Simulation summary

[r2SCAN meta-GGA] Ta2FeCoRh2Zn2 [P-4m2]: EFG Vzz (Co) = -0.11 ×10²¹ V/m², quadrupole asymmetry parameter for cobalt = 0.00, magnitude of the Co quadrupole coupling constant = 1.12 MHz, highest zero-field quadrupole resonance frequency of the Co nuclei = 0.241 MHz, EFG Vzz (Zn) = -0.43 ×10²¹ V/m², quadrupole asymmetry parameter for zinc = 0.02
[r2SCAN meta-GGA] monoclinic calcium iridium fluoride CaIrF6 [C2/m]: EFG Vzz (Ca) = -1.62 ×10²¹ V/m², quadrupole asymmetry parameter for calcium = 0.14, magnitude of the Ca quadrupole coupling constant = 1.59 MHz, highest zero-field quadrupole resonance frequency of the Ca nuclei = 0.341 MHz
[r2SCAN+rVV10] cubic thallium protactinium uranium sulfide Tl4PaU3S12 [Im-3m]: EFG Vzz (Tl) = 0.24 ×10²¹ V/m², quadrupole asymmetry parameter for thallium = 0.00, EFG Vzz (Pa) = 0.00 ×10²¹ V/m²
[r2SCAN meta-GGA] orthorhombic intermetallic YCo2Zn3 [Imma]: EFG Vzz (Y) = 10.3 ×10²¹ V/m², quadrupole asymmetry parameter for yttrium = 0.24, EFG Vzz (Co) = 2.45 ×10²¹ V/m², quadrupole asymmetry parameter for cobalt = 0.62, magnitude of the Co quadrupole coupling constant = 24.9 MHz, highest zero-field quadrupole resonance frequency of the Co nuclei = 5.11 MHz
[r2SCAN meta-GGA] monoclinic strontium yttrium silver sulfide SrYAgS3 [P21/m]: EFG Vzz (Ag) = 4.87 ×10²¹ V/m², quadrupole asymmetry parameter for silver = 0.10, EFG Vzz (Sr) = 1.61 ×10²¹ V/m², quadrupole asymmetry parameter for strontium = 0.36, magnitude of the Sr quadrupole coupling constant = 11.9 MHz, highest zero-field quadrupole resonance frequency of the Sr nuclei = 1.96 MHz
[r2SCAN meta-GGA] tetragonal intermetallic Zr5AlSn2 [I4/mcm]: EFG Vzz (Al) = 1.50 ×10²¹ V/m², quadrupole asymmetry parameter for aluminum = 0.00, magnitude of the Al quadrupole coupling constant = 5.32 MHz, highest zero-field quadrupole resonance frequency of the Al nuclei = 1.60 MHz, EFG Vzz (Sn) = 10.1 ×10²¹ V/m², quadrupole asymmetry parameter for tin = 0.92
[r2SCAN+U] monoclinic barium iron tin oxide Ba3Fe10SnO20 [C2/m]: EFG Vzz (Sn) = -9.77 ×10²¹ V/m², quadrupole asymmetry parameter for tin = 0.06
[r2SCAN meta-GGA] tetragonal lanthanum ruthenium silicide La2Ru3Si5 [P4/mnc]: EFG Vzz (La) = 6.78 ×10²¹ V/m², quadrupole asymmetry parameter for lanthanum = 0.24, magnitude of the La quadrupole coupling constant = 33.8 MHz, highest zero-field quadrupole resonance frequency of the La nuclei = 7.20 MHz
[r2SCAN meta-GGA] YCo2SnC [Cmcm]: EFG Vzz (Sn) = 8.00 ×10²¹ V/m², quadrupole asymmetry parameter for tin = 0.20, EFG Vzz (C) = -3.43 ×10²¹ V/m², quadrupole asymmetry parameter for carbon = 0.29
[r2SCAN+rVV10] triclinic bismuth aluminum bromide BiAlBr6 [P-1]: EFG Vzz (Bi) = -44.8 ×10²¹ V/m², quadrupole asymmetry parameter for bismuth = 0.24, magnitude of the Bi quadrupole coupling constant = 457 MHz, highest zero-field quadrupole resonance frequency of the Bi nuclei = 75.9 MHz, EFG Vzz (Al) = -0.93 ×10²¹ V/m², quadrupole asymmetry parameter for aluminum = 0.28
[r2SCAN+rVV10] Na5AsS4Cl2 [Amm2]: EFG Vzz (As) = 1.21 ×10²¹ V/m², quadrupole asymmetry parameter for arsenic = 0.38, magnitude of the As quadrupole coupling constant = 9.13 MHz, highest zero-field quadrupole resonance frequency of the As nuclei = 4.67 MHz, EFG Vzz (Cl) = -1.71 ×10²¹ V/m², quadrupole asymmetry parameter for chlorine = 0.91
[r2SCAN meta-GGA] monoclinic scandium selenide Sc2Se [C2/m]: EFG Vzz (Se) = 8.36 ×10²¹ V/m², quadrupole asymmetry parameter for selenium = 0.25
[r2SCAN meta-GGA] cubic double perovskite Sr2InSbO6: EFG Vzz (Sr) = 0.00 ×10²¹ V/m², EFG Vzz (In) = 0.00 ×10²¹ V/m², EFG Vzz (Sb) = 0.00 ×10²¹ V/m², EFG Vzz (O) = 9.34 ×10²¹ V/m², quadrupole asymmetry parameter for oxygen = 0.00, magnitude of the O quadrupole coupling constant = 5.78 MHz
[r2SCAN meta-GGA] Sc4FeTe [C2/c]: EFG Vzz (Fe) = -2.12 ×10²¹ V/m², quadrupole asymmetry parameter for iron = 0.19, EFG Vzz (Te) = -8.38 ×10²¹ V/m², quadrupole asymmetry parameter for tellurium = 0.66
[r2SCAN+rVV10] trigonal Ca2GeBr6 [P-31m]: EFG Vzz (Ca) = 0.71 ×10²¹ V/m², quadrupole asymmetry parameter for calcium = 0.00, magnitude of the Ca quadrupole coupling constant = 0.699 MHz, highest zero-field quadrupole resonance frequency of the Ca nuclei = 0.150 MHz, EFG Vzz (Ge) = 0.47 ×10²¹ V/m², quadrupole asymmetry parameter for germanium = 0.00
[r2SCAN meta-GGA] BaRh3B2 [P6/mmm]: EFG Vzz (B) = 0.20 ×10²¹ V/m², quadrupole asymmetry parameter for boron = 0.00, magnitude of the B quadrupole coupling constant = 0.195 MHz, highest zero-field quadrupole resonance frequency of the B nuclei = 0.097 MHz
[r2SCAN+rVV10] monoclinic rubidium thallium uranium bromide RbTl2UBr8 [P2/m]: EFG Vzz (Rb) = -3.39 ×10²¹ V/m², quadrupole asymmetry parameter for rubidium = 0.24, magnitude of the Rb quadrupole coupling constant = 10.9 MHz, highest zero-field quadrupole resonance frequency of the Rb nuclei = 5.52 MHz, EFG Vzz (Tl) = 17.8 ×10²¹ V/m², quadrupole asymmetry parameter for thallium = 0.57
[r2SCAN meta-GGA] monoclinic Nb2V4C3P3 [C2/c]: EFG Vzz (Nb) = -1.65 ×10²¹ V/m², quadrupole asymmetry parameter for niobium = 0.39, magnitude of the Nb quadrupole coupling constant = 12.8 MHz, highest zero-field quadrupole resonance frequency of the Nb nuclei = 2.10 MHz
[r2SCAN meta-GGA] monoclinic intermetallic Sr2MgAg2 [C2/m]: EFG Vzz (Mg) = 0.21 ×10²¹ V/m², quadrupole asymmetry parameter for magnesium = 0.78, magnitude of the Mg quadrupole coupling constant = 1.02 MHz, highest zero-field quadrupole resonance frequency of the Mg nuclei = 0.281 MHz
[r2SCAN meta-GGA] tetragonal intermetallic ScAl2Sn [I4/mmm]: EFG Vzz (Sc) = -1.28 ×10²¹ V/m², quadrupole asymmetry parameter for scandium = 0.00, magnitude of the Sc quadrupole coupling constant = 6.81 MHz, highest zero-field quadrupole resonance frequency of the Sc nuclei = 1.46 MHz, EFG Vzz (Al) = -0.20 ×10²¹ V/m², quadrupole asymmetry parameter for aluminum = 0.00
[r2SCAN+rVV10] rhombohedral Y8Ge3SbTe4 [R-3m]: EFG Vzz (Ge) = 0.98 ×10²¹ V/m², quadrupole asymmetry parameter for germanium = 0.37, magnitude of the Ge quadrupole coupling constant = 4.64 MHz, highest zero-field quadrupole resonance frequency of the Ge nuclei = 0.765 MHz, EFG Vzz (Sb) = 1.51 ×10²¹ V/m², quadrupole asymmetry parameter for antimony = 0.00
[r2SCAN meta-GGA] monoclinic calcium rhodium germanide Ca4RhGe [C2/c]: EFG Vzz (Rh) = -11.2 ×10²¹ V/m², quadrupole asymmetry parameter for rhodium = 0.62, EFG Vzz (Ge) = 8.41 ×10²¹ V/m², quadrupole asymmetry parameter for germanium = 0.16, magnitude of the Ge quadrupole coupling constant = 39.9 MHz, highest zero-field quadrupole resonance frequency of the Ge nuclei = 6.63 MHz
[r2SCAN meta-GGA] monoclinic intermetallic Ca8RhBi2 [C2/m]: EFG Vzz (Rh) = -1.25 ×10²¹ V/m², quadrupole asymmetry parameter for rhodium = 0.03, EFG Vzz (Bi) = 11.4 ×10²¹ V/m², quadrupole asymmetry parameter for bismuth = 0.06, magnitude of the Bi quadrupole coupling constant = 116 MHz, highest zero-field quadrupole resonance frequency of the Bi nuclei = 19.4 MHz
[r2SCAN meta-GGA] NbSiSb [P4/nmm]: EFG Vzz (Nb) = -5.82 ×10²¹ V/m², quadrupole asymmetry parameter for niobium = 0.00, magnitude of the Nb quadrupole coupling constant = 45.0 MHz, highest zero-field quadrupole resonance frequency of the Nb nuclei = 7.51 MHz, EFG Vzz (Si) = -4.92 ×10²¹ V/m², quadrupole asymmetry parameter for silicon = 0.00
[r2SCAN meta-GGA] FrK(ClO4)2 [R-3m]: EFG Vzz (Fr) = 4.98 ×10²¹ V/m², quadrupole asymmetry parameter for francium = 0.00, EFG Vzz (K) = -1.41 ×10²¹ V/m², quadrupole asymmetry parameter for potassium = 0.00, magnitude of the K quadrupole coupling constant = 2.05 MHz, highest zero-field quadrupole resonance frequency of the K nuclei = 1.02 MHz
[r2SCAN+U] monoclinic strontium manganese oxide Sr2Mn3O8 [C2/m]: EFG Vzz (Sr) = -11.6 ×10²¹ V/m², quadrupole asymmetry parameter for strontium = 0.27, magnitude of the Sr quadrupole coupling constant = 85.2 MHz, highest zero-field quadrupole resonance frequency of the Sr nuclei = 14.1 MHz
[r2SCAN+U] CaV4O10 [Pmm2]: EFG Vzz (Ca) = -3.16 ×10²¹ V/m², quadrupole asymmetry parameter for calcium = 0.04, magnitude of the Ca quadrupole coupling constant = 3.12 MHz, highest zero-field quadrupole resonance frequency of the Ca nuclei = 0.668 MHz
[r2SCAN meta-GGA] rhombohedral intermetallic Y2Zn16In [R3m]: EFG Vzz (In) = -10.6 ×10²¹ V/m², quadrupole asymmetry parameter for indium = 0.00, magnitude of the In quadrupole coupling constant = 198 MHz, highest zero-field quadrupole resonance frequency of the In nuclei = 32.9 MHz
[r2SCAN meta-GGA] monoclinic intermetallic Mg2ZnAl3 [Cm]: EFG Vzz (Zn) = -2.34 ×10²¹ V/m², quadrupole asymmetry parameter for zinc = 0.15, magnitude of the Zn quadrupole coupling constant = 6.91 MHz, highest zero-field quadrupole resonance frequency of the Zn nuclei = 2.06 MHz
[r2SCAN meta-GGA] BaYPd4In2 [P-6m2]: EFG Vzz (In) = 18.9 ×10²¹ V/m², quadrupole asymmetry parameter for indium = 0.00, magnitude of the In quadrupole coupling constant = 352 MHz, highest zero-field quadrupole resonance frequency of the In nuclei = 58.7 MHz
[r2SCAN meta-GGA] monoclinic strontium europium molybdenum oxide Sr2EuMoO6 [P21/c]: EFG Vzz (Sr) = -4.74 ×10²¹ V/m², quadrupole asymmetry parameter for strontium = 0.11, magnitude of the Sr quadrupole coupling constant = 35.0 MHz, highest zero-field quadrupole resonance frequency of the Sr nuclei = 5.83 MHz, EFG Vzz (Mo) = -2.10 ×10²¹ V/m², quadrupole asymmetry parameter for molybdenum = 0.66
[r2SCAN+rVV10] rhombohedral francium potassium silver arsenide FrK2Ag3As2 [R-3m]: EFG Vzz (Ag) = -19.1 ×10²¹ V/m², quadrupole asymmetry parameter for silver = 0.05, EFG Vzz (As) = 4.21 ×10²¹ V/m², quadrupole asymmetry parameter for arsenic = 0.00, magnitude of the As quadrupole coupling constant = 31.7 MHz, highest zero-field quadrupole resonance frequency of the As nuclei = 15.8 MHz